We ran r²SCAN on Ni4Co2B in No. 14 (remark: the magnetic order is undecided) and found that its largest atomic moment is 2.00 μB, its magnetisation is 0.79 T, its size of the spin polarisation at Fermi level is 46 % and its lead of parallel spins over the best other order is 0.0 meV per magnetic atom.
When VMgO2 in No. 166 is calculated with r²SCANh, the largest atomic moment is 2.16 μB, the magnetisation is 0.00 T and the lead of parallel spins over the best other order is -284 meV per magnetic atom.
We ran r²SCAN+U on VMnO4 in No. 8 and found that its largest atomic moment is 3.37 μB, its magnetisation is 0.00 T and its lead of parallel spins over the best other order is -1 meV per magnetic atom.
When AgCu3PO2 in No. 1 is calculated with r²SCAN+rVV10 (remark: the magnetic order is undecided), the largest atomic moment is 0.72 μB, the magnetisation is 0.03 T, the size of the spin polarisation at Fermi level is 2 % and the lead of parallel spins over the best other order is 0.0 meV per magnetic atom.
We ran r²SCAN on Cr4Cd2TeS7 in No. 160 and found that its largest atomic moment is 2.87 μB, its magnetisation is 0.49 T and its lead of parallel spins over the best other order is 5 meV per magnetic atom.
We ran r²SCAN on Sn2NbLa in No. 63 and found that its largest atomic moment is 1.40 μB, its magnetisation is 0.00 T, its size of the spin polarisation at Fermi level is 0.00 % and its lead of parallel spins over the best other order is -47 meV per magnetic atom.
When MnGdSrGeO6 in No. 4 is calculated with r²SCAN+U, the largest atomic moment is 6.87 μB, the magnetisation is 0.31 T and the lead of parallel spins over the best other order is -3 meV per magnetic atom.
When TiTbLa2O6 in No. 31 is calculated with r²SCAN+U (remark: 4f moments left out), the largest atomic moment is 0.66 μB, the magnetisation is 0.00 T and the lead of parallel spins over the best other order is -20 meV per magnetic atom.